DFT results

Q: What does r²SCAN+rVV10 give for one Pd atom adsorbed on θ-TaN(0001) with NH occupying every site of the next N layer (unreacted with the surface) (remark: this method missed its lab check; the program warned about an electronic state; the slab's magnetism may be an artefact; an idealized termination)?
A: The binding energy against the free atom (positive if bound) is 1.37 eV.

Q: What does r²SCAN+rVV10 give for a single Mn adatom on clean NiSi(010) (Pnma setting with b as the shortest axis) (adsorbate–surface reactions permitted) (remark: this method missed its lab check; it reacts with the surface, and a lower structure may well be missing; the thin slab distorts; the surface is metastable, as it has a lower form)?
A: The binding energy against the free atom (positive if bound) is 3.93 eV.